At the SevenNet-l3i5 (machine-learned potential) level, Sn$_2$LaNaO$_6$ [I$\bar{4}$2m, no. 121] shows a V/N of 13.3 Å³ per atom.
At the r2SCAN+rVV10 level, yttrium zirconate [Fd$\bar{3}$m, no. 227] shows a calculated direct band gap of 3.361 eV.
According to PBE+D3(BJ), ordered InSe$_{0.5}$S$_{0.5}$ [R3m, no. 160] ((0001) plane strained biaxially by +1.5%, remaining dimensions unchanged) has a mean distance to the closest neighbouring atom of 2.614 angstrom, a shortest In nearest-neighbour distance of 2.572 angstrom and a longest In bond length in the first coordination shell of 2.806 angstrom.
At the PET-MAD-S 1.6 (machine-learned potential) level, Ga2Al3P5 [I-4m2] (at 1.5 GPa) shows a V/N of 20.0 Å³ per atom.